Computed values

- AgNiGaF6 (P-31c): r²SCAN+U conduction-band effective mass 0.52 mₑ
- Rb3AgNi2F9 (C2/m, monoclinic): r²SCAN+U conduction-band effective mass 1.60 mₑ
- K3CeSb2Te6 (C2/m, monoclinic): r²SCAN+rVV10 conduction-band effective mass 4.70 mₑ
- AgRhBr4 (C2/m): r²SCAN+rVV10 conduction-band effective mass 1.40 mₑ
- CsPbTbCl6 (P312): r²SCAN+rVV10 conduction-band effective mass 2.70 mₑ
- CdIn2TiO6 (R3): r2SCAN conduction-band effective mass 0.37 mₑ
- vanadium(III) oxyfluoride (Pnma, orthorhombic): r²SCAN+U conduction-band effective mass 2.50 mₑ
- sodium cerate (C2/m, monoclinic): r2SCAN conduction-band effective mass 23.00 mₑ